We ran DFT (r2SCAN) on Zr4NiC3 (P63/mmc) and found that its field gradient Vzz (Ni) is 3.10 ×10²¹ V/m², its field gradient's asymmetry (Ni) is 0.00, its quadrupole coupling size (Ni) is 12.1 MHz and its highest NQR line (Ni) is 6.06 MHz.